Computed values

Sn at the Σ9 (221)[1-10] symmetric tilt grain boundary in bcc Mo, one solute atom per 0.89 nm²; DFT (r2SCAN) (remark: this method missed its lab check); segregation energy at the most stable site, relative to a substitutional site in bulk Mo (negative = favorable segregation): -1.15 eV